At the r²SCAN level, Br_{S} (next to 2 Sn and 1 Ti) in ZrTiSn₂S₈ (space group P2/m) (1 in 16) (remark: doubtful: it includes the strain energy of another functional's geometry) shows an energy of substitution of -0.71 eV.

According to BEEF-vdW, Pb substituting for Zn in Cu2ZnSnS4 (space group I-4) (1 in 4) (remark: doubtful: it includes the strain energy of another functional's geometry) has an energy of substitution of 1.54 eV.

According to r²SCAN, a sheet of ZrV2Te6 has a DOS within ~0.4 eV of EF of 0.519 states/eV per atom, a DOS spin polarization near EF of 52.12 % and a largest on-site spin moment of 1.803 μB.

According to r²SCAN, the (001) surface of LaPtGa2 (space group Cmcm) (8.6 Å film) has a work function Φ of 3.87 eV.

At the rev-vdW-DF2 level, TiNb₂Ru₃(112̄0) (space group P3̄m1) (8.8 Å film) shows a work function Φ of 4.72 eV.

According to WC, neutral V_{Bi} in La₂BiO₂ (space group I4/mmm) (25-atom cell) has a DOS within ~0.4 eV of EF of 0.219 states/eV per atom.

At the PBEsol level, neutral Bᵢ in MgPt₅Ag₂ (space group C2/m) (32-atom cell, from the pure elements) shows a formation energy of -0.72 eV.

According to PBEsol, Ba₂MgF₆ (space group I4/mmm) has an elastic tensor component C33 of 85.66 GPa, an elastic tensor component C44 of 34.72 GPa, a Poisson's ratio (Hill) of 0.276, a polycrystalline longitudinal sound velocity of 4.603 km/s, a S-wave velocity of the polycrystalline material of 2.559 km/s and a Debye characteristic temperature from elastic data of 347.1 K.

According to r²SCAN, Fe₂RuSn₃ (space group Imma) (remark: doubtful: it includes the strain energy of another functional's geometry) has an E_mix (ref. FeSn and RuSn, both P6/mmm) of -58.48 meV per atom.

At the r²SCAN level, PtZn₃ (space group I4/mmm) shows a DOS within ~0.2 eV of EF of 0.218 states/eV per atom and an average electron speed at the Fermi level of 10.28 10⁵ m/s.

According to optB88-vdW, HfNb3WC5 (space group R3m) has a DOS within ~0.4 eV of EF of 0.338 states/eV per atom.

At the HSE06 level, Sr₃RuC₄(0 1 0) (space group C2/m) (5.6 Å film) shows a theoretical bandgap energy of 0.00 eV.

At the r²SCAN level, NbPdZn₂(1 1 0) (space group P4/mmm) (8.1 Å film) (remark: doubtful) shows a DOS within ~0.2 eV of EF of 0.621 states/eV per atom.

According to HSE06, Ba₃SrCa₄Sn₄ (space group Pm) has a ΔEf of -0.76 eV/atom.

According to PBEsol, the (10-10) surface of Hf2Mn3Fe (space group P63/mmc) (12.5 Å film) has a specific surface energy of 2.84 J m⁻².

According to PBEsol, CsAlH2 (space group Cmcm) has an orientationally averaged effective hole mass (harmonic average) of 0.288 m_e, a Hill-averaged shear modulus GH of 7.42 GPa, a Young's modulus (Voigt–Reuss–Hill average) of 19.48 GPa, a Poisson's ratio (Hill) of 0.313 and a polycrystalline longitudinal sound velocity of 3.045 km/s.

At the AM05 level, Hg_{B} in K₂LiBO₃ (space group C2) (1 in 4) shows a cell spin magnetic moment of 1 μB and a largest on-site spin moment of 0.513 μB.

According to Stillinger-Weber (force field), Zn₅Cd₃S₂Se₄Te₂ (space group Cm) has a mean atomic volume of 25.2 Å3/atom.

At the rev-vdW-DF2 level, neutral V_{Hf} (next to 4 Hf and 12 Zn) in ScHf₃Zn₈ (space group P3m1) (36-atom cell, from the pure elements) (remark: doubtful: it includes the strain energy of another functional's geometry) shows a formation energy of 1.92 eV.

At the HSE06 level, Cl_{S} (next to 4 Zn) in Mg₂Zn₃S₄Se (space group I4̄m2) (1 in 12) shows a theoretical largest energy gap near the Fermi level of 3.007 eV and a theoretical highest occupied to lowest unoccupied eigenvalue gap of 0.000 eV.

According to PBEsol, Mn₂Au₃Al(1 1 0) (space group P4mm) (7.1 Å film) has a work function Φ of 4.74 eV.

At the LDA level, MoIr(1 1 0) (space group P4/mmm) (9.7 Å film) shows a theoretical bandgap energy of 0.00 eV. As measured, bulk MoIr (Pmma) has a band gap of 0 eV (a metal, no gap).

At the r2SCAN+D3(BJ) level, CaAg₂GeS₄ (space group I222) shows a conduction-band effective mass of 0.26 m_e.

At the PET-OMat-S (machine-learned potential) level, Mg2Au3Bi (space group P4/mmm) (remark: without LO-TO splitting) shows a highest phonon wavenumber at q = 0 (without LO–TO splitting) of 247 cm⁻¹.

According to PBEsol, neutral Oᵢ in Ta₃VN₄ (space group P6̄m2) (32-atom cell, from the pure elements) has a formation energy of 4.68 eV.

According to r2SCAN+D3(BJ)+SOC, the (100) surface of TiVAs (space group P4/nmm) (5.3 Å film) has a DOS within ~0.2 eV of EF of 0.777 states/eV per atom.

At the r2SCAN+SOC level, neutral V_{Pt} (6-fold site) in ThPtAl (space group P31m) (54-atom cell) shows a DOS within ~0.4 eV of EF of 0.506 states/eV per atom.

According to PBEsol+D3, CdIn₂GeAs₄(1 0 0) (space group I4̄2m) (6.0 Å film) has an ionization potential of 4.84 eV.

At the rVV10 level, Sc3NiZn2 (space group Cmmm) shows a DOS within ~0.2 eV of EF of 0.745 states/eV per atom.

At the r2SCAN+D3(BJ) level, Ti3Mo2Al2C3 (space group R3m) shows a DOS within ~0.4 eV of EF of 0.430 states/eV per atom.

According to BEEF-vdW, a (001)-oriented slab of MnNi₂ (about 11 Å thick ({100} on the underlying cubic axes), with Pd for the outermost Mn) has a work function Φ of 5.19 eV.

At the SCAN+rVV10 level, TiV₂WN₂ (space group Imm2) shows a theoretical bandgap energy of 0.00 eV.